Calculated properties

According to r2SCAN on r2SCAN+rVV10 geometries, an S atom (in C2H5S; bonded to C, and to 2 Zn of the surface) of reacted EtSH (split into C2H5S (on Zn) and H (on O)) on bare amorphous InGaZnO₄ substrate (θ = 0.86 nm⁻²) (remark: one small patch, and a learned potential made the glass; other products may be lower) has a Q_Bader of S (ground state) of -0.54 e, a Bader charge on core-ionised S, counting the hole's positive charge of -0.32 e and an adsorbate Bader electron gain in the core-hole state (overstates charge transfer) of 0.40.
According to r2SCAN on r2SCAN+rVV10 geometries, an S atom (in OS; bonded to O, and to 2 Ru of the surface) of reacted SOCl2 (split into OS (on Ru) and 2 × Cl (on Ru)) on Ru(0001)-(2×2) with 0.25 ML of O in hcp sites (θ = 0.99 nm⁻²) (remark: other products may be lower) has a Q_Bader of S (ground state) of 0.63 e, a Bader charge on core-ionised S, counting the hole's positive charge of 0.34 e and an adsorbate Bader electron gain in the core-hole state (overstates charge transfer) of 1.01.
At the r2SCAN on r2SCAN+rVV10 geometries level, an S atom (bonded to O and Al of the surface; accepting an H bond from O) of reacted atomic S (turned into HOS (with OH from the slab, on Al)) on amorphous Al2O3 with 7.2 OH per nm² (coverage 0.90 per nm²) (remark: one small patch, and a learned potential made the glass; the surface is metastable, as it has a lower form; other products may be lower; less sure, as electrons probably drifted into a level that the hole pulls down) shows a Bader charge on core-ionised S, counting the hole's positive charge of 0.09 e and an adsorbate Bader electron gain in the core-hole state (overstates charge transfer) of 0.65.
At the r²SCAN level, interstitial S in molybdenum (Im3̄m, #229) (energetically preferred site, S with 6 neighboring Mo) shows a S Bader charge of -1.20 e and a Bader atomic volume of sulfur of 13.0 Å³.
At the r²SCAN level, a C-for-S substitution in molybdenite (molybdenum disulphide) (P6₃/mmc, #194) (2H polytype, at the measured lattice, charge 0, atom: S with 3 Mo at 2.44 Å and 1 C at 2.54 Å, 2.5 Å from the defect) shows a QTAIM atomic charge of S in the ground state of -0.57 e and a defect-induced change in the Bader charge on sulfur of 0.06 e.
According to r²SCAN, S on O's site at the inversion domain boundary of the type IDB* on (10-10) in ZnO (P63mc) (charge 0) has a QTAIM charge of S in the site adjacent to the fault plane of -1.02 e, a distance between sulfur and its closest atom, for S on the site nearest the fault plane of 2.228 Å, a net atomic charge of S from Bader analysis, far from the fault of -1.00 e, a shortest bond length of S in the bulk-like region away from the fault of 2.237 Å and a relaxation volume far from the fault of 11.9 Å³.
According to r2SCAN on r2SCAN+rVV10 geometries, an S atom (in SH; bonded to H, and to Si of the surface) of reacted H2S (split into SH (on Si) and H (on Si)) on pristine NiSi(010) in the Pnma setting with b as the smallest lattice parameter (θ = 0.89 nm⁻²) (remark: the thin slab distorts; the surface is metastable, as it has a lower form; other products may be lower) has a Q_Bader of S (ground state) of -0.61 e, a Bader charge on core-ionised S, counting the hole's positive charge of -0.43 e and an adsorbate Bader electron gain in the core-hole state (overstates charge transfer) of 0.44.
At the r2SCAN on r2SCAN+rVV10 geometries level, an S atom (bonded to H and C, and to Hf of the surface; donating an H bond to O) of intact adsorbed HexSH on (1̄11)-oriented monoclinic HfO₂ after surface hydroxylation (2.3 × 10¹⁴ terminal and 2.3 × 10¹⁴ bridging OH groups/cm²) (θ = 0.76 nm⁻²) shows a Q_Bader of S (ground state) of -0.19 e, a Bader charge on core-ionised S, counting the hole's positive charge of -0.14 e and an adsorbate Bader electron gain in the core-hole state (overstates charge transfer) of 0.20.
According to r2SCAN on r2SCAN+rVV10 geometries, a surface S atom (bonded to 4 Zn; 3.8 Å below the surface's top heavy atom) of zinc-blende ZnS(110), with one H2S for each top Zn, a third of them split into SH and H (remark: the surface is metastable, as it has a lower form) has a Q_Bader of S (ground state) of -0.95 e and a Bader charge on core-ionised S, counting the hole's positive charge of -0.61 e.
At the r²SCAN level, S replacing Ir at the peak of the γ-surface path for a 1/6[112̄] displacement on (111) in iridium (Fm3̄m, #225) shows a QTAIM charge of S in the site adjacent to the fault plane of -0.20 e, a distance between sulfur and its closest atom, for S on the site nearest the fault plane of 2.278 Å, a net atomic charge of S from Bader analysis, far from the fault of -0.19 e, a shortest bond length of S in the bulk-like region away from the fault of 2.336 Å and a relaxation volume far from the fault of 2.4 Å³.
According to r2SCAN on r2SCAN+rVV10 geometries, an S atom (bonded to H and C, and to Si of the surface) of intact adsorbed HexSH on dried amorphous SiO₂ surface with strained, exposed Si and a free OH density of 1.4 nm⁻² (θ = 0.69 nm⁻²) (remark: one small patch, and a learned potential made the glass; the surface is metastable, as it has a lower form) has a Q_Bader of S (ground state) of -0.11 e, a Bader charge on core-ionised S, counting the hole's positive charge of -0.12 e and an adsorbate Bader electron gain in the core-hole state (overstates charge transfer) of 0.17.
According to r²SCAN, Mo on W's site in 2H-WS2 (P63/mmc) (2H polytype, at the measured lattice, charge 0, atom: S with 1 Mo at 2.40 Å and 2 W at 2.40 Å, 2.4 Å from the defect) has a QTAIM atomic charge of S in the ground state of -0.66 e and a defect-induced change in the Bader charge on sulfur of 0.02 e.